{"compound": "KLaTi2O6", "space_group": "Fm-3m", "method": "PBE+U", "longitudinal sound velocity vl (polycrystalline) [km s⁻¹]": 7.935, "polycrystalline transverse sound velocity [km s⁻¹]": 4.585, "θD from elastic constants [K]": 658.0}
{"compound": "zinc-blende Si₀.₅Ge₀.₅", "space_group": "F4̄3m", "method": "PBE", "longitudinal sound velocity vl (polycrystalline) [km s⁻¹]": 6.260, "polycrystalline transverse sound velocity [km s⁻¹]": 3.847, "θD from elastic constants [K]": 451.6}
{"compound": "In₃Al₃P₃Sb₂As", "space_group": "Pmm2", "method": "r²SCAN", "longitudinal sound velocity vl (polycrystalline) [km s⁻¹]": 4.966, "polycrystalline transverse sound velocity [km s⁻¹]": 2.788, "θD from elastic constants [K]": 311.5}
{"compound": "cubic strontium stannate", "space_group": "Pm3̄m", "method": "MACE-MPA-0+D3(BJ) (machine-learned potential)", "longitudinal sound velocity vl (polycrystalline) [km s⁻¹]": 6.555, "polycrystalline transverse sound velocity [km s⁻¹]": 3.789, "θD from elastic constants [K]": 524.5}
{"compound": "GaAl₃SbAs₃", "space_group": "Pm", "method": "r²SCAN", "longitudinal sound velocity vl (polycrystalline) [km s⁻¹]": 5.388, "polycrystalline transverse sound velocity [km s⁻¹]": 3.096, "θD from elastic constants [K]": 352.9}
{"compound": "In₂Ga₂AlSbAs₄", "space_group": "Cm", "method": "MACE-MPA-0 (machine-learned potential)", "longitudinal sound velocity vl (polycrystalline) [km s⁻¹]": 4.205, "polycrystalline transverse sound velocity [km s⁻¹]": 2.251, "θD from elastic constants [K]": 249.4}
{"compound": "Ga₄AlAs₃PSb", "space_group": "Cm", "method": "SevenNet-l3i5 (machine-learned potential)", "longitudinal sound velocity vl (polycrystalline) [km s⁻¹]": 4.639, "polycrystalline transverse sound velocity [km s⁻¹]": 2.541, "θD from elastic constants [K]": 291.7}
{"compound": "InP (indium phosphide)", "method": "PET-OMat-S (machine-learned potential)", "longitudinal sound velocity vl (polycrystalline) [km s⁻¹]": 4.653, "polycrystalline transverse sound velocity [km s⁻¹]": 2.590, "θD from elastic constants [K]": 288.2, "experiment": "longitudinal speed of sound 5.13 km/s, transverse speed of sound 3.1 km/s, Debye temperature 322 K (calorimetric, low-temperature specific heat)"}